Simulation summary

optB88-vdW//rev-vdW-DF2 run on CH3OH(ads) → CH2OH(ads) + H(ads) on Ru(0001) with 1.3 nm⁻² of preadsorbed 2,3-dimethylbutadiene, 1.59 nm² cell, dmbd: 2,3-dimethylbutadiene (remark: the same calculation in rev-vdW-DF2 missed its lab check on clean surfaces' barriers) finished: activation barrier from the adsorbed reactant = 0.79 eV, reverse activation barrier from the separately adsorbed products = 0.85 eV
r2SCAN+rVV10//rev-vdW-DF2 run on reaction HCOOH* → HCO* + OH* on Ir(111) precovered with 2.5 Me-amd per nm², 1.61 nm² cell, Me-amd: N,N'-dimethylacetamidinate (remark: the same calculation in rev-vdW-DF2 missed its lab check on clean surfaces' barriers) finished: activation barrier from the adsorbed reactant = 0.20 eV, reverse activation barrier from the separately adsorbed products = 0.18 eV
RPBE//rev-vdW-DF2 run on dissociation of Al(acac)* into Al* and acac* on Rh(100), acac: acetylacetonate (remark: DFT didn't follow the whole path) finished: activation barrier from the adsorbed reactant = 0.95 eV
RPBE//rev-vdW-DF2 run on dissociation of adsorbed Mo(CH2CHCH2)4 into adsorbed Mo(CH2CHCH2)3(CH2CHCH) and H on CH2CHCH2-precovered Mo(110) (2.9 CH2CHCH2 per nm²), supercell area of 1.75 nm² (remark: the layer rearranges into a higher form than its reference, and a lower one may exist; the search may have missed a lower arrangement of the layer; a lower path may have been missed; the reactant is unbound in this method, so this means little) finished: activation barrier from the adsorbed reactant = 0.79 eV